Calculated properties

La3Y3Mg2InAl3 (Imm2, no. 44) was studied in vdW-DF3-opt1 (remark: doubtful: it includes the strain energy of another functional's geometry), where its heat of formation equals -0.3 eV atom⁻¹.
Sr2Ag2SeTeF2 (P4mm, no. 99) was studied in HSE06 (remark: without LO-TO splitting), where its highest optical phonon frequency at Γ equals 268 1/cm.
GaGeP (P3m1) was studied in PBEsol, where its atomic volume equals 21 Å3/atom.
Within PBEsol, InGaAl3P5 (Imm2, no. 44) ((001) biaxial strain, ε = -0.5%) is found to have an E_strain of 0.403 meV per atom and an average of the two in-plane principal stresses (tension taken as positive) of -0.609 GPa.
AsSeCl (P63mc, no. 186) was studied in rev-vdW-DF2, where its lowest Γ-point phonon frequency excluding acoustic modes (imaginary reported as negative) equals 24.54 1/cm, its mean phonon thermal conductivity κph at a temperature of 300 K equals 3.191 W/(m·K), its κph(300 K) perpendicular to the c axis equals 4.347 W/(m·K), its c-axis κ_lat at 300 K equals 0.877 W/(m·K) and its directionally averaged lattice thermal conductivity at 300 K without isotope scattering equals 3.217 W/(m·K).
Lu2Rh2Sb (Immm) (on the lattice of La2Rh2Sb) was studied in HSE06, where its DOS within ~0.2 eV of EF equals 0.322 states/eV per atom.
Y6SnGeC2 (Fm-3m, no. 225) was studied in PET-OMat-S (machine-learned potential), where its VRH shear modulus G equals 62.82 GPa, its Young's modulus (Voigt–Reuss–Hill average) equals 149.8 GPa, its maximum zone-centre vibrational frequency of the computational cell equals 479.9 1/cm, its enthalpy of mixing ΔH_mix from the Pm-3m end members Y3SnC and Y3GeC equals 2.978 meV per atom, its Poisson's ratio νH in the Hill approximation equals 0.192 and its longitudinal sound velocity vl (polycrystalline) equals 5.506 km/s.
Within TASK, Zn2SeTe (Pmn21) is found to have an effective mass of electrons of 0.16 m0.
Na2ThBr6 (P-31m, no. 162) was studied in rVV10 (remark: without LO-TO splitting), where its highest optical phonon frequency at Γ equals 182 1/cm.
ZrNiAgAl (P-3m1, no. 164) was studied in r2SCAN, where its volumetric mass density equals 7.160 g/cm³, its average distance from each atom to its closest neighbor equals 2.551 Å, its a-axis lattice constant equals 4.275 Å, its lattice parameter c equals 8.347 Å and its mean bond length between the Ag site and its 11 nearest neighbours equals 2.824 Å.
Within PBEsol, Zr4C3N (Pm-3m, no. 221) (using the Ti4C3N cell parameters) is found to have an intrinsic resistivity at 300 K of 7 μΩ·cm.
When unstrained AlZr3 (Pm-3m) is measured, the resistivity is 93 μΩ cm (293 K). Within PBEsol, AlZr3 (P-6m2) (on the lattice of MgZr3) (remark: doubtful) is found to have an ab-plane electron-phonon resistivity at 300 K of 156.4 μΩ·cm, a phonon contribution to the c-axis resistivity at 300 K of 131.8 μΩ·cm, an electron-phonon mass enhancement parameter λ of 2.782 and a conduction-electron mean free path at 300 K of 1.099 nm.
CuPt-ordered Ga2PAs (R3m) was studied in r2SCAN, where its ΘD (elastic) equals 396.6 K.
Rh2ZnMg (P4/mmm) was studied in HSE06 (remark: without LO-TO splitting), where its highest optical phonon frequency at Γ equals 312 1/cm.
Within PET-OMAD-S (machine-learned potential), Pb7S3Se4 (R3m) is found to have a lowest Γ-point phonon frequency excluding acoustic modes (imaginary reported as negative) of 24.17 1/cm.
K2ZnO2 (Ibam) was studied in HSE06, where its theoretical direct gap Eg,dir equals 3.714 eV.
Within HSE06, CoPt4 (I4/m, no. 87) is found to have an atomic volume of 15 Å3/atom.
Within PET-OMAD-S (machine-learned potential), Al5PSb4 (R3m, no. 160) is found to have an atomic volume of 27 Å3/atom.
Within PBEsol, YB2C2 (I4/mcm, no. 140) is found to have an intrinsic resistivity at 300 K of 13 μΩ·cm.
InGaAlN3 (Cm, no. 8) was studied in HSE06, where its atomic volume equals 12 Å3/atom.
Within N12, Hg4Se3S (Amm2, no. 38) (under uniaxial strain of -4.5% in the [010] direction) (remark: without LO-TO splitting) is found to have a highest optical phonon frequency at Γ of 222 1/cm.
Within OFR2, Na3LuO3 (Pm-3m) is found to have a directionally averaged hole effective mass (harmonic mean) of 0.676 m0.
SiPdGe (P-62m, no. 189) was studied in MACE-MPA-0 (machine-learned potential), where its atomic volume equals 17 Å3/atom.
Within r2SCAN, MoSnS2Se2 (Pm, no. 6) is found to have a DOS within ~0.2 eV of EF of 0.289 states/eV per atom.
WNbCSn (P-3m1) was studied in r2SCAN, where its ab-plane electron-phonon resistivity at 300 K equals 36.21 μΩ·cm, its phonon contribution to the c-axis resistivity at 300 K equals 64.10 μΩ·cm, its electron-phonon mass enhancement parameter λ equals 0.868 and its conduction-electron mean free path at 300 K equals 3.113 nm.
rutile-type ruthenium dioxide ((001) biaxial strain, ε = -2.25%) was studied in GFN1-xTB (tight binding), where its E_strain equals 9.744 meV per atom and its average of the two in-plane principal stresses (tension taken as positive) equals -7.400 GPa.
Within PBEsol, In2BPSb2 (I-4m2) (remark: without LO-TO splitting) is found to have a highest optical phonon frequency at Γ of 487 1/cm.
Within r2SCAN+rVV10, MoNi6Al (P4/mmm, no. 123) is found to have an atomic volume of 11 Å3/atom.
Ga3AlSeTe5 (Cm, no. 8) was studied in r2SCAN, where its directionally averaged hole effective mass (harmonic mean) equals 0.719 m0.
Within r2SCAN, YZn3Co2 (Cmmm, no. 65) is found to have a lowest Γ-point phonon frequency excluding acoustic modes (imaginary reported as negative) of 28.08 1/cm.
HfZrGe2O8 (I-4m2, no. 119) ((100) biaxial strain, ε = -0.8%) was studied in HSE06, where its theoretical direct gap Eg,dir equals 6.430 eV.
Within LDA, Sr2ZrTiO6 (C2/m) (remark: doubtful: it includes the strain energy of another functional's geometry) is found to have a heat of formation of -3.6 eV atom⁻¹.